Compound & Symmetry & System & Functional & Result \\
\hline
TiZr$_2$Ba$_3$O$_9$ & P$\bar{3}$m1 & - & DFT-r2SCAN & static dielectric constant 90 \\
CaTiB$_2$O$_6$ & R$\bar{3}$ & p-type transport & HSE06 with spin–orbit coupling & thermopower at 300 K for a doping level of 1e+18 cm⁻³ 702 μV K⁻¹; thermopower at 300 K for a doping level of 1e+19 cm⁻³ 505 μV K⁻¹; thermopower at 300 K for a doping level of 1e+20 cm⁻³ 311 μV K⁻¹; thermopower at 300 K for a doping level of 1e+21 cm⁻³ 143 μV K⁻¹ \\